Calculated properties

At the DFT-PBEsol level, the band of the Mo-O stretch of O bonded to Mo and Si (one mode per cell) at the reacting site after the step MoO2Cl2 → MoO2Cl* + Cl* on Si(100)-p(2×2) (clean, buckled dimers) (1.2 nm² cell) (remark: the product may have lower forms) shows a harmonic frequency of 609 1/cm.

According to r2SCAN+rVV10, a gain peak (mostly the O-H stretch of OH bonded to Si) in the infrared difference spectrum (after less before, reacting groups only, field normal to the surface, 20 cm-1 line width) of the step O-HfCl3* + HCOOH → O-HfCl2(O2CH)* + HCl (earlier: HfCl4 binds at O-H and loses Cl as HCl) on alpha-cristobalite SiO₂ (101) surface carrying 4.9 × 10¹⁴ single silanols/cm² (1.6 nm² cell) (remark: such values missed their lab check in r2SCAN+rVV10; the product may have lower forms) has a harmonic frequency of 3822 1/cm.

At the RPBE at r2SCAN's lattice level, a Hᵢ-V_C pair in carbon (Fd3̄m, #227) (charge -2, Cs symmetry, local vibrational mode: the highest of 2, mainly a stretch of C-H) (remark: may depend on the cell's size and k-points; rough, as the stretch pulls hard on its neighbours) shows a harmonic vibrational frequency of 2702 1/cm.

According to r2SCAN+rVV10, the band of the skeletal bend at Hf bonded to six O (mixed with the Mo-O stretch of O bonded to two Hf and Mo; skeletal bend at Mo bonded to Cl and five O; one mode per cell) at the reacting site before the step O-H* + O-MoO2Cl* → (O)2MoO2* + HCl (earlier: MoO2Cl2 binds at O-H and loses Cl as HCl) on hydroxylated monoclinic HfO2(001), with 7.6 bridging OH per nm² (1.1 nm² cell) (remark: such values missed their lab check in r2SCAN+rVV10; less sure, as it couples to atoms that were held) has a harmonic frequency of 630 1/cm and a harmonic wavenumber after deuteration (H → D) of 637 1/cm.

According to DFT-PBEsol, the band of the rock of CH2 bonded to C and Zn (one mode per cell) at the reacting site after the step ZnEt2 → ZnEt* + Et* on adsorbate-free Mo(110) (1.1 nm² cell) (remark: such values missed their lab check in r2SCAN+rVV10; the product may have lower forms) has a harmonic frequency of 564 1/cm.

At the PBEsol at r2SCAN's lattice level, a Si_Ga-Mg_Ga pair in beta-gallium sesquioxide (charge 0, at a 6-fold site of Ga and a 4-fold site of Ga, C1 symmetry, local vibrational mode: the 3rd highest of 4, mainly a stretch of O-Si) (remark: its lab check passed, but had no case like this) shows a harmonic vibrational frequency of 837 1/cm.

At the HSE06 at r2SCAN's lattice level, Mg on Ga's site next to S on As's site in zinc-blende GaAs (F-43m) (charge 0, C3v symmetry, local vibrational mode: the 2nd highest of 2, 2-fold degenerate) shows a harmonic vibrational frequency (64-site supercell, single k-point) of 325 1/cm.

At the DFT-PBEsol level, the band of the bend of OH bonded to two Al and Ru (the 3rd highest in wavenumber of 3 such; 2 modes per cell) at the reacting site after the step O-H* + Ru(EtCp)2 → O-Ru(EtCp)* + EtCpH on hydroxylated α-Al2O3(0001), with 15.3 bridging OH per nm² (1.4 nm² cell) (remark: such values missed their lab check in r2SCAN+rVV10; the product may have lower forms) shows an ω_harm (intensity-weighted mean) of 851 1/cm.

According to PBEsol at r2SCAN's lattice, a Te_As-Si_Al pair in zinc-blende aluminium arsenide (charge 0, C3v symmetry, local vibrational mode: the 2nd highest of 3, mostly of atoms other than the defect's Si, 2-fold degenerate, in a phonon gap) (remark: its lab check passed, but had no case like this) has a harmonic vibrational frequency (64-site supercell, single k-point) of 304 1/cm.

At the HSE06 at r2SCAN's lattice level, a N_O-N_O pair in wurtzite zinc monoxide (charge -1, Cs symmetry, local vibrational mode: the 2nd highest of 3, shared by the defect's N and N) (remark: its lab check passed, but had no case like this; may lie within the host's longitudinal optical band) shows a harmonic vibrational frequency of 608 1/cm.

According to RPBE, a Hᵢ-Cl_Se pair in 2H-tungsten(IV) selenide (P6₃/mmc, #194) (2H polytype, at the measured lattice, charge -1, Cs symmetry, local vibrational mode: the 2nd highest of 3) has a harmonic vibrational frequency of 1248 1/cm.

At the DFT (r2SCAN) level, a Si_C-Si_C pair in 4H-carborundum (4H polytype, charge +1, Cs symmetry, local vibrational mode: the 3rd highest of 3, in a phonon gap) (remark: its lab check passed, but had no case like this) shows a harmonic vibrational frequency of 652 1/cm, a harmonic wavenumber for ²⁸Si → ³⁰Si isotopic substitution at the Si atom of the defect of 648 1/cm and a mode wavenumber in the harmonic approximation when one Si near the defect is ³⁰Si rather than ²⁸Si of 646 1/cm.

According to r2SCAN+rVV10, the band of the umbrella of CH3 bonded to Al (one mode per cell) at the reacting site before the step AlMe2* → AlMe* + Me* (earlier: AlMe3 monomer dissociates at its bond to Me) on bare Ru(0001) (1.0 nm² cell) (remark: such values missed their lab check in r2SCAN+rVV10; one Me had left the Al atom beforehand, which the equation doesn't show; other bonds also changed, which the equation doesn't show) has a harmonic frequency of 1179 1/cm and a harmonic wavenumber after deuteration (H → D) of 926 1/cm.

According to rev-vdW-DF2, the band of the bend of NH bonded to two Si (the higher in wavenumber of 2 such; 3 modes per cell) at the reacting site after the step N-H* + SiHCl3 → N-SiHCl2* + HCl on β-Si₃N₄(0001) (NH₂: 6.0 nm⁻², NH: 6.0 nm⁻²) (1.5 nm² cell) (remark: such values missed their lab check in r2SCAN+rVV10; the product may have lower forms) has an ω_harm (intensity-weighted mean) of 1173 1/cm.

At the r2SCAN+rVV10 level, a loss peak (mostly the O-H stretch of OH bonded to Ga) in the infrared difference spectrum (after less before, reacting groups only, field normal to the surface, 20 cm-1 line width) of the step O-H* + O-SiH3* → (O)2SiH2* + H2 (earlier: SiH3(NiPr2) binds at O-H and loses NiPr2 as HNiPr2) on a-InGaZnO₄ (6.9 OH/nm²) (1.2 nm² cell) (remark: such values missed their lab check in r2SCAN+rVV10; one small patch, and a learned potential made the glass; the product may have lower forms) shows a harmonic frequency of 3804 1/cm.

At the DFT-PBEsol level, the band of the Mo-F stretch of F bonded to Mo (one mode per cell) at the reacting site after the step MoF6 → MoF5* + F* on adsorbate-free W(110) (1.1 nm² cell) (remark: such values missed their lab check in r2SCAN+rVV10; the product may have lower forms) shows a harmonic frequency of 615 1/cm.